Simulation summary

At the r2SCAN ΔSCF on r2SCAN+rVV10 geometries level, a surface O atom (bonded to Si, and to Ru of the adsorbate; 0.4 Å below the adsorbate-free surface's top heavy atom) beside the adsorbed product of the step O-Ru(EtCp)* + H2O + H2O → O-Ru(OH)* + EtCpH + H2O (earlier: Ru(EtCp)(dmpd) binds at O-H and loses dmpd as Hdmpd; dmpd = 2,4-dimethylpentadienyl) on hydroxylated α-cristobalite SiO₂(101) (single silanols, 4.9 OH/nm²) (areal coverage of 0.61 per square nanometer) (remark: its lab check passed, but had no case like this; the product may have lower forms) shows an O 1s binding energy (referenced to the vacuum level of the adsorbate-free surface, calibrated to one measured line) of 536.94 eV, a XPS chemical shift of O 1s from the substrate component of -1.03 eV, an initial-state contribution to the O 1s core-level shift relative to the substrate peak of -0.19 eV and a final-state relaxation term in BE(O 1s) − BE(substrate O 1s) of -0.84 eV.
According to r2SCAN ΔSCF on r2SCAN+rVV10 geometries, a surface O atom (bonded to H and 2 Hf; donating an H bond to S; 0.1 Å above the adsorbate-free surface's top heavy atom) beside reacted MeSH (split into CH3S (on Hf) and H (on O)) on bare monoclinic HfO2(-111) (coverage 0.76 per nm²) (remark: its lab check passed, but had no case like this; other products may be lower) has an O 1s binding energy (referenced to the vacuum level of the adsorbate-free surface, calibrated to one measured line) of 536.83 eV, a XPS chemical shift of O 1s from the substrate component of 1.35 eV, an initial-state contribution to the O 1s core-level shift relative to the substrate peak of 0.39 eV and a final-state relaxation term in BE(O 1s) − BE(substrate O 1s) of 0.96 eV.